First-principles data

According to rev-vdW-DF2//r2SCAN+rVV10, the reaction GeH2(g) → GeH2* (addition to dangling bonds; the Ge atom bridges the two sites) at neighbouring atoms of two dimers in one row (bare Si and bare Si) on clean Si(001)-2x1 (surface cell area 2.36 nm²) (remark: not checked against measurements; a state with two lone dangling bonds may have a lower, spin-polarized form) has a reaction energy ΔE, separated reactants → product of -2.52 eV.
According to r2SCAN+rVV10, the reaction Hf(MeCp)2Me(OMe) → C14H19HfO* + H* (by C-H scission; Hf(MeCp)2Me(OMe) = methoxo(methyl)bis(methylcyclopentadienyl)hafnium) at a full inhibitor layer of 3-hexyne (bound by hexyne → C6H9* + ½ H2; 3.2 per nm²) on bare Ru(0001) (1.57 nm² cell) (remark: not checked against measurements; a product has no bond to the surface, and might desorb) has a reaction energy from the separated reactants to the adsorbed products of 0.45 eV.
At the r2SCAN+rVV10//rev-vdW-DF2 level, OH* → H* + O* on Rh(211) (remark: not checked against measurements; the slab's lower magnetic state isn't used) shows a reaction energy for separately adsorbed reactants and products of 0.13 eV.
At the RPBE//rev-vdW-DF2 level, MoO₂Br₂(ads) → MoO₂Br(ads) + Br(ads) on the Mo(111) surface (remark: this method puts whole depositions too far uphill) shows a reaction energy for separately adsorbed reactants and products of -0.69 eV.
According to r2SCAN on r2SCAN+rVV10 geometries, the reaction Si-O + H2O → Si-OH + H-O of one molecule with one Si-O bond in amorphous SiO2 of ordinary density, built by bond switching (lowest found in a search over such bonds) (remark: the same calculation in r2SCAN+rVV10 missed its lab check on reaction energies; the glass is a bond-switching model) has an energy of the product minus that of the free molecule plus the empty glass of -0.78 eV.
At the RPBE//rev-vdW-DF2 level, the reaction cyclo[CH(O)CHCHCHCH]* → CHCHCHCHCHO* on Ir(111) (remark: not checked against measurements) shows a reaction energy for separately adsorbed reactants and products of -0.05 eV.
At the rev-vdW-DF2 level, the reaction N(CH3)3* → CH3N(CH2)CH3* + H* on Ni-terminated δ-Ni2Si(100) (axes b < a < c) (remark: not checked against measurements) shows a reaction energy for separately adsorbed reactants and products of 0.50 eV.
According to rev-vdW-DF2, the reaction SiH2OH* → SiHOH* + H* on Si-terminated tetragonal MoSi2(112) (remark: not checked against measurements) has a reaction energy for separately adsorbed reactants and products of -0.24 eV.
According to RPBE//rev-vdW-DF2, CH₃C(CH)CH₃_ads → CH₃C(C)CH₃_ads + H_ads on aluminum-terminated Al₃Ti(110) (remark: not checked against measurements) has a reaction energy for separately adsorbed reactants and products of 0.36 eV.
At the rev-vdW-DF2 level, ZnCl* → Zn* + Cl* on W(110) (remark: this method puts whole depositions too far uphill) shows a reaction energy for separately adsorbed reactants and products of -0.53 eV.
According to HSE06-D3(BJ)//r2SCAN+rVV10, the etch step XeF2(g) → 2 F (each on 1 Ge) + Xe (near the surface, with no covalent bond to it) (XeF2 breaking its Xe-F bond) on clean Ge(100)-p(2×2) surface with buckled dimers (1.28 nm² supercell) (remark: not checked against measurements) has a ΔE (separated reactants → product) of -6.10 eV.